{"formula": "a-InGaZnO4", "case": "O atom (bonded to 1 Ga and 3 Zn; 3.02 Å from the defect) at interstitial H (charge -1; as H on metal; nearest metals Zn at 1.6 Å, Ga at 1.8 Å, Ga at 2.7 Å, In at 3.1 Å and Ga at 3.3 Å)", "xc": "r²SCAN", "remark": "such values missed their lab check; a learned potential made the glass; usually not the lowest form at this charge", "oxygen-17 quadrupolar coupling C_Q [MHz]": -2.16, "EFG asymmetry parameter η": 0.68}